Computed values

We ran r²SCAN on K replacing Sr in orthorhombic Ba<sub>2</sub>SrGe<sub>6</sub> (space group No. 71) (1 in 4) and found that its D(E) averaged from about 0.4 eV below to about 0.4 eV above E<sub>F</sub> is 0.273 states/eV per atom.

When Hf substituting for Ta (next to 8 Nb) in Ta4Nb5 (space group P-3m1) (1 in 16) is calculated with r2SCAN+rVV10 (remark: doubtful: it includes the strain energy of another functional's geometry), the ΔE<sub>sub</sub> is 0.32 eV.

When cubic YScInAl(110) surface (space group No. 216) (12.5 Å film) is calculated with MACE-MPA-0 (machine-learned potential), the surface energy per unit area is 0.97 J m-2.

When a neutral missing Pb atom in a sheet of In<sub>2</sub>PbF<sub>4</sub> (28-atom cell) is calculated with HISS (remark: doubtful), the ionisation energy is 5.56 eV.